Simulation summary

Formula & Space group & Case & Theory & Remark & Result \\
\hline
Rh$_{3}$PtAl$_{4}$ & P4/mmm & neutral Pt vacancy, 32 atoms/cell & optB88-vdW & - & average DOS within approximately ±0.4 eV of the Fermi level 0.310 states/eV per atom \\
Ta7Ni6 & R-3m & (10-11) surface, 4.2 Å film & r²SCAN & - & surface energy per unit area 2.95 J/m² \\
Co$_{4}$NiSi$_{5}$ & P4/m & Cu substitutional on Ni, 1 out of 4 & r²SCAN & doubtful: the cells may differ in a second way, such as a distortion that only some of them made, so their differences needn't come from the stated change & lattice constant a 6.323 angstrom; lattice constant c 2.647 angstrom; average distance from the impurity site to the 14 nearest atoms 2.597 angstrom; relative change in volume per atom 0.324 % \\
ordered In$_{0.8}$Ga$_{0.2}$As$_{0.8}$Sb$_{0.2}$(1 0 0) surface & I$\bar{4}$m2 & 4.3 Å thin film & HSE06 & doubtful: it includes the strain energy of another functional's geometry & surface energy per unit area 0.41 J/m² \\